Simulation summary

PET-OMat-S (machine-learned potential) gives Pt5ScZn4 (No. 123) an elastic tensor component C44 of 79.71 GPa, an isotropic Poisson ratio (VRH) of 0.341, a longitudinal acoustic velocity (polycrystalline average) of 4.154 km/s, a speed of sound (shear waves, polycrystal) of 2.041 km/s and a Debye characteristic temperature from elastic data of 275.6 K. PET-OMat-S (machine-learned potential) gives MnRh3Ti4 (No. 123) an elastic tensor component C44 of 59.85 GPa, an isotropic Poisson ratio (VRH) of 0.363, a longitudinal acoustic velocity (polycrystalline average) of 5.673 km/s, a speed of sound (shear waves, polycrystal) of 2.632 km/s and a Debye characteristic temperature from elastic data of 362.1 K. PET-MAD-S 1.6 (machine-learned potential) gives Nb4Ta5Zr (No. 123) an elastic tensor component C44 of 35.31 GPa, an isotropic Poisson ratio (VRH) of 0.391, a longitudinal acoustic velocity (polycrystalline average) of 3.561 km/s, a speed of sound (shear waves, polycrystal) of 1.510 km/s and a Debye characteristic temperature from elastic data of 191.5 K. MACE-MPA-0 (machine-learned potential) predicts that CeMgSn2 (No. 121) has an elastic tensor component C44 of 34.43 GPa, an isotropic Poisson ratio (VRH) of 0.283, a longitudinal acoustic velocity (polycrystalline average) of 3.713 km/s, a speed of sound (shear waves, polycrystal) of 2.044 km/s and a Debye characteristic temperature from elastic data of 227.7 K. PET-OMat-S (machine-learned potential) predicts that Ge4Si6W5 (No. 107) has an elastic tensor component C44 of 148.3 GPa and an isotropic Poisson ratio (VRH) of 0.204. EAM (force field) gives Au2Cu3 (R-3m) an elastic tensor component C44 of 26.20 GPa, an isotropic Poisson ratio (VRH) of 0.374, a longitudinal acoustic velocity (polycrystalline average) of 3.701 km/s, a speed of sound (shear waves, polycrystal) of 1.659 km/s and a Debye characteristic temperature from elastic data of 226.8 K. DFT (r2SCAN) predicts that AgCl6FrSn (No. 149) has an elastic tensor component C44 of 5.67 GPa, an isotropic Poisson ratio (VRH) of 0.371, a longitudinal acoustic velocity (polycrystalline average) of 2.380 km/s, a speed of sound (shear waves, polycrystal) of 1.077 km/s and a Debye characteristic temperature from elastic data of 110.0 K. PET-OMAD-S (machine-learned potential) predicts that Ag3Cu7 (No. 47) has an elastic tensor component C44 of 76.73 GPa, an isotropic Poisson ratio (VRH) of 0.379, a longitudinal acoustic velocity (polycrystalline average) of 4.348 km/s, a speed of sound (shear waves, polycrystal) of 1.917 km/s and a Debye characteristic temperature from elastic data of 274.4 K. PET-MAD-S 1.6 (machine-learned potential) predicts that AgCu3Ge4P4S4 (No. 160) has an elastic tensor component C44 of 31.73 GPa, a highest phonon frequency at q = 0 for the cell used in the calculation of 398.4 cm-1, a ΔH_mix relative to CuGePS (R3m) and AgGePS (R3m) of 13.81 meV per atom, an isotropic Poisson ratio (VRH) of 0.310, a longitudinal acoustic velocity (polycrystalline average) of 5.127 km/s and a speed of sound (shear waves, polycrystal) of 2.688 km/s. SevenNet-l3i5 (machine-learned potential) gives Ba6CuNi (No. 163) an elastic tensor component C44 of 9.62 GPa, an isotropic Poisson ratio (VRH) of 0.335, a longitudinal acoustic velocity (polycrystalline average) of 3.283 km/s, a speed of sound (shear waves, polycrystal) of 1.634 km/s and a Debye characteristic temperature from elastic data of 146.0 K. EAM (force field) predicts that ZrPd5Ag2 (I4/mmm) has an elastic tensor component C44 of 52.40 GPa, an isotropic Poisson ratio (VRH) of 0.391, a longitudinal acoustic velocity (polycrystalline average) of 4.040 km/s, a speed of sound (shear waves, polycrystal) of 1.707 km/s and a Debye characteristic temperature from elastic data of 225.9 K. PET-OMat-S (machine-learned potential) gives AgCaGeNi (No. 129) an elastic tensor component C44 of 8.22 GPa, an isotropic Poisson ratio (VRH) of 0.375, a longitudinal acoustic velocity (polycrystalline average) of 3.552 km/s, a speed of sound (shear waves, polycrystal) of 1.590 km/s and a Debye characteristic temperature from elastic data of 196.3 K. rev-vdW-DF2 predicts that Ti2PtSe6 (P-31m) has an elastic tensor component C44 of 9.37 GPa, a highest phonon frequency at q = 0 for the cell used in the calculation of 270.8 cm-1 and an isotropic Poisson ratio (VRH) of 0.317. PET-OMAD-S (machine-learned potential) predicts that Pd3AuSn2Sb6 (R-3) has an elastic tensor component C44 of 28.01 GPa, an isotropic Poisson ratio (VRH) of 0.361, a longitudinal acoustic velocity (polycrystalline average) of 3.703 km/s, a speed of sound (shear waves, polycrystal) of 1.725 km/s and a Debye characteristic temperature from elastic data of 203.2 K. DFT (PBEsol) gives fluorite-type H2Np (remark: not the ground state) an elastic tensor component C44 of 35.17 GPa, a largest local spin magnetic moment μ_spin of 2.918 Bohr magnetons, an isotropic Poisson ratio (VRH) of 0.386, a longitudinal acoustic velocity (polycrystalline average) of 2.994 km/s, a speed of sound (shear waves, polycrystal) of 1.292 km/s and a Debye characteristic temperature from elastic data of 193.3 K. PET-OMat-S (machine-learned potential) predicts that BaAg2Al2 (P4/nmm) has an elastic tensor component C44 of 19.81 GPa, an isotropic Poisson ratio (VRH) of 0.403, a longitudinal acoustic velocity (polycrystalline average) of 3.331 km/s, a speed of sound (shear waves, polycrystal) of 1.345 km/s and a Debye characteristic temperature from elastic data of 157.1 K. MACE-MPA-0 (machine-learned potential) gives Mo4NbTa2Ti (No. 166) an elastic tensor component C44 of 98.63 GPa, an isotropic Poisson ratio (VRH) of 0.376, a longitudinal acoustic velocity (polycrystalline average) of 5.265 km/s, a speed of sound (shear waves, polycrystal) of 2.346 km/s and a Debye characteristic temperature from elastic data of 307.9 K. PET-OMat-S (machine-learned potential) predicts that V6WO12 (R-3) has an elastic tensor component C44 of 83.09 GPa, an isotropic Poisson ratio (VRH) of 0.317, a longitudinal acoustic velocity (polycrystalline average) of 7.129 km/s, a speed of sound (shear waves, polycrystal) of 3.689 km/s and a Debye characteristic temperature from elastic data of 556.7 K. PET-OMat-S (machine-learned potential) predicts that Fe3TaV2 (No. 123) has an elastic tensor component C44 of 79.20 GPa, an isotropic Poisson ratio (VRH) of 0.318, a longitudinal acoustic velocity (polycrystalline average) of 5.781 km/s, a speed of sound (shear waves, polycrystal) of 2.989 km/s and a Debye characteristic temperature from elastic data of 428.3 K. PET-OMat-S (machine-learned potential) gives Ga3RhSc3Si2 (No. 189) an elastic tensor component C44 of 77.40 GPa, an isotropic Poisson ratio (VRH) of 0.259, a longitudinal acoustic velocity (polycrystalline average) of 5.807 km/s, a speed of sound (shear waves, polycrystal) of 3.314 km/s and a Debye characteristic temperature from elastic data of 425.0 K. PET-OMAD-S (machine-learned potential) gives AlRh2Ta (No. 123) an elastic tensor component C44 of 113.5 GPa, an isotropic Poisson ratio (VRH) of 0.294, a longitudinal acoustic velocity (polycrystalline average) of 5.402 km/s, a speed of sound (shear waves, polycrystal) of 2.920 km/s and a Debye characteristic temperature from elastic data of 400.0 K. PET-OMat-S (machine-learned potential) gives Co7Cu3 (No. 156) an elastic tensor component C44 of 58.91 GPa and an isotropic Poisson ratio (VRH) of 0.306. DFT (PBEsol) predicts that AcBi2Li3 (No. 164) has an elastic tensor component C44 of 27.38 GPa, an isotropic Poisson ratio (VRH) of 0.218, a longitudinal acoustic velocity (polycrystalline average) of 3.163 km/s, a speed of sound (shear waves, polycrystal) of 1.900 km/s and a Debye characteristic temperature from elastic data of 213.7 K. MACE-MPA-0 (machine-learned potential) gives MnRu2Ta3 (No. 123) an elastic tensor component C44 of 63.52 GPa, an isotropic Poisson ratio (VRH) of 0.366, a longitudinal acoustic velocity (polycrystalline average) of 4.507 km/s, a speed of sound (shear waves, polycrystal) of 2.075 km/s and a Debye characteristic temperature from elastic data of 280.2 K. MACE-MPA-0 (machine-learned potential) predicts that NiTa (No. 129) has an elastic tensor component C44 of 87.08 GPa, an isotropic Poisson ratio (VRH) of 0.322, a longitudinal acoustic velocity (polycrystalline average) of 4.288 km/s, a speed of sound (shear waves, polycrystal) of 2.198 km/s and a Debye characteristic temperature from elastic data of 300.5 K. PET-OMat-S (machine-learned potential) predicts that CoPt3Se6 (R-3) has an elastic tensor component C44 of 10.86 GPa, a highest phonon frequency at q = 0 for the cell used in the calculation of 223.4 cm-1, an isotropic Poisson ratio (VRH) of 0.346, a longitudinal acoustic velocity (polycrystalline average) of 3.068 km/s, a speed of sound (shear waves, polycrystal) of 1.490 km/s and a Debye characteristic temperature from elastic data of 181.2 K. hybrid DFT (HSE06) gives AgAlHg2Te4 (No. 121) an elastic tensor component C44 of 23.55 GPa, an isotropic Poisson ratio (VRH) of 0.326, a longitudinal acoustic velocity (polycrystalline average) of 3.143 km/s, a speed of sound (shear waves, polycrystal) of 1.597 km/s and a Debye characteristic temperature from elastic data of 166.1 K. Stillinger-Weber (force field) predicts that Hg3Se4Zn (No. 121) has an elastic tensor component C44 of 25.03 GPa, an isotropic Poisson ratio (VRH) of 0.332, a longitudinal acoustic velocity (polycrystalline average) of 3.295 km/s, a speed of sound (shear waves, polycrystal) of 1.653 km/s and a Debye characteristic temperature from elastic data of 184.6 K. PET-OMat-S (machine-learned potential) predicts that Ge3Ni2Zr (No. 139) has an elastic tensor component C44 of 63.54 GPa, an isotropic Poisson ratio (VRH) of 0.299, a longitudinal acoustic velocity (polycrystalline average) of 5.277 km/s, a speed of sound (shear waves, polycrystal) of 2.825 km/s and a Debye characteristic temperature from elastic data of 375.4 K. MACE-MPA-0 (machine-learned potential) predicts that PdNi4Cu4 (I4/mmm) has an elastic tensor component C44 of 103.7 GPa, an isotropic Poisson ratio (VRH) of 0.318, a longitudinal acoustic velocity (polycrystalline average) of 5.183 km/s, a speed of sound (shear waves, polycrystal) of 2.677 km/s and a Debye characteristic temperature from elastic data of 390.3 K. PET-MAD-S 1.6 (machine-learned potential) gives Al4ScY5 (No. 123) an elastic tensor component C44 of 58.47 GPa, an isotropic Poisson ratio (VRH) of 0.226, a longitudinal acoustic velocity (polycrystalline average) of 5.135 km/s, a speed of sound (shear waves, polycrystal) of 3.053 km/s and a Debye characteristic temperature from elastic data of 345.6 K. EAM (force field) gives Pd8Ta (No. 139) an elastic tensor component C44 of 72.96 GPa, an isotropic Poisson ratio (VRH) of 0.408, a longitudinal acoustic velocity (polycrystalline average) of 4.120 km/s, a speed of sound (shear waves, polycrystal) of 1.620 km/s and a Debye characteristic temperature from elastic data of 221.0 K.